{"compound": "Al2In2Na3K", "space_group": "P-4m2, tetragonal", "system": "Sn_In (site 2 of 2), 1 in every 8 substituted", "method": "PBE+D3", "density of states within about 0.4 eV of the Fermi energy [states/eV per atom]": 0.240}